DFT results

r²SCAN+rVV10 predicts that a single Si adatom on Rh(110) (remark: this method missed its lab check on barriers; the slab's magnetism may be an artefact) has a hopping barrier along the easiest diffusion direction of 0.204 eV, a ΔE_hop, second easiest direction of 1.404 eV and an adatom–surface atom exchange barrier, Eex of 0.458 eV.
RPBE predicts that Au/W(100) (single adatom) (remark: the same calculation in r2SCAN+rVV10 missed its lab check on barriers) has a hopping barrier along the easiest diffusion direction of 0.250 eV and a ΔE_hop, second easiest direction of 0.385 eV.
r²SCAN+rVV10 predicts that an isolated Al adatom on Pt(111) under 1.5% biaxial tensile strain (remark: not checked against measurements; the slab's magnetism may be an artefact) has a hopping barrier along the easiest diffusion direction of 0.268 eV.
DFT-PBEsol predicts that one Al adatom on the H-saturated 4H-SiC(0001) surface, a single H on each topmost Si atom (remark: the same calculation in r2SCAN+rVV10 missed its lab check on barriers) has a hopping barrier along the easiest diffusion direction of 0.067 eV.
RPBE gives a single W adatom on the Cu(100) surface whose outermost layer is one-quarter Ge (remark: not checked against measurements; the adatom is metastable, as it's lower once it enters or rearranges the surface; it may sink or react before it hops; functionals disagree on its spin; the added element's arrangement is assumed) a hopping barrier along the easiest diffusion direction of 0.607 eV and an adatom–surface atom exchange barrier, Eex of 0.075 eV.
DFT-PBEsol predicts that Cl/Pd(100) (single adatom) (remark: the same calculation in r2SCAN+rVV10 missed its lab check on barriers) has a hopping barrier along the easiest diffusion direction of 0.245 eV.
r²SCAN+rVV10 gives the Pb adatom on single-layer 1T-PtSe2 (remark: this method missed its lab check on barriers; may depend on the cell and k-mesh) a hopping barrier along the easiest diffusion direction of 0.056 eV.
r²SCAN+rVV10 gives a single chlorine adatom on a bare MgO(100) surface (remark: this method missed its lab check on barriers) a hopping barrier along the easiest diffusion direction of 0.324 eV.